Sc5Bi(010) in Cmmm, #65, slab thickness = 20.9 Å | r²SCAN+SOC | work function Φ 3.61 eV
Hf5Fe4Pd in P4/mmm, (101) surface, 9.1 Å film | DFT-PBEsol | work function Φ 4.00 eV
PtPd5(010) in C2/m, #12, slab thickness = 12.4 Å | TM | work function Φ 4.92 eV
SrMg2Ag, thin film exposing the (001) face, ≈13 Å thick, Mg → Li substitution at the outermost Mg sites | DFT-r2SCAN | work function Φ 2.81 eV
SrMgPdGe2 in I-4m2, (100) surface, 8.6 Å film | DFT-PBEsol | work function Φ 3.54 eV
TiMo2Al(110) in F-43m, #216, slab thickness = 6.6 Å | r²SCAN+rVV10 | work function Φ 4.55 eV
V4Ru4Ni5 in I4/m, (100) surface, 9.2 Å film | DFT-r2SCAN | work function Φ 4.27 eV
MoSi2-type Au2Al(100), slab thickness = 6.7 Å | MVS | work function Φ 4.25 eV
Pd3Au(100) in I4/mmm, #139, slab thickness = 7.9 Å | r²SCAN+SOC | work function Φ 5.18 eV
ScIrCoSn(110) in F-43m, #216, slab thickness = 8.9 Å | DFT-PBEsol | work function Φ 4.06 eV
LaPdAuGe2, thin film exposing the (100) face, film thickness ~9 Å, plane indexed on the ordered lattice | DFT-HSE06 | work function Φ 4.10 eV
Pt2ZnGa2(100) in P4/mbm, #127, slab thickness = 3.5 Å | DFT-r2SCAN | work function Φ 4.58 eV
Hf3TiTe8 in R-3m, #166, 2D sheet, 1L nanosheet | r²SCAN+D3(BJ) | work function Φ 4.92 eV
MgTi2Pt2(100) in P4/mbm, #127, slab thickness = 7.5 Å | r²SCAN+SOC | work function Φ 4.22 eV
Ba3In2Ge4 in C2/m, (110) surface, 8.4 Å film | DFT-PBEsol | work function Φ 2.83 eV
NiCuIn4 in P4/mmm, (101) surface, 14.3 Å film | OFR2 | work function Φ 4.05 eV
Co3Al in Fm-3m, (110) surface, 4.0 Å film | PBEsol+SOC | work function Φ 4.81 eV
HfNb2C3(10-10) in P-3m1, #164, slab thickness = 8.3 Å | DFT (LDA) | work function Φ 4.52 eV
CaMg5La2(100) in I4/mmm, #139, slab thickness = 12.4 Å | mTASK | work function Φ 2.67 eV
RhNi2Te6 in P-31m, (10-10) surface, 17.5 Å film | r²SCAN+rVV10 | work function Φ 5.06 eV
PdCu3 in I4/mmm, (100) surface, 3.7 Å film | DFT-r2SCAN (remark: doubtful: the k-mesh, or the interpolation on it, may be too coarse) | work function Φ 4.89 eV
YCo2Si2(100) in I4/mmm, #139, slab thickness = 7.7 Å | vdW-DF3-opt2 | work function Φ 4.50 eV
Ag2Cu3(101) in P4/mmm, #123, slab thickness = 8.3 Å | DFT-HSE06 | work function Φ 4.14 eV
MgScCu2(110) in Fm-3m, #225, slab thickness = 8.9 Å | DFT-r2SCAN | work function Φ 3.62 eV
ThIrSi3(100) in I4mm, #107, slab thickness = 8.5 Å | HSEsol | work function Φ 4.16 eV
Pd4AuCu, thin film exposing the (110) face, ~12 Å thick | DFT-HSE06 | work function Φ 5.12 eV
Y3RhPd2InSn2(110) in Amm2, #38, slab thickness = 5.3 Å | DFT-r2SCAN | work function Φ 3.59 eV
Cu3In(0001) in P63/mmc, #194, slab thickness = 10.7 Å | DFT-HSE06 | work function Φ 4.59 eV
Mg5Rh4Ga2(001) in P-1, #2, slab thickness = 7.5 Å | optB86b-vdW | work function Φ 3.98 eV
MoRuAl4(010) in Cmmm, #65, slab thickness = 4.2 Å | DFT-PBEsol | work function Φ 3.47 eV
TaWS2Se2, Sb substituting for Se (next to 1 Ta and 2 W) in a sheet, 1 in 12 | DFT-r2SCAN (remark: doubtful) | work function Φ 5.78 eV
Ir3Zn2Ga(010) in Cmmm, #65, slab thickness = 12.7 Å | OFR2 | work function Φ 4.97 eV